DFT results

Calculations on manganese(IV) fluoride (MnF₄) (space group I4₁md) (element: Li) with r²SCANh yield an average Li binding energy at interstitial sites of 5.48 eV/atom, an average Li intercalation voltage of 5.48 V, a volume expansion upon Li insertion of 11.2 %, an inserted Li per f.u. of 0.5, a calculated E_g after Li filling of 2.73 eV and an average voltage V_ave on Li uptake of 5.48 V.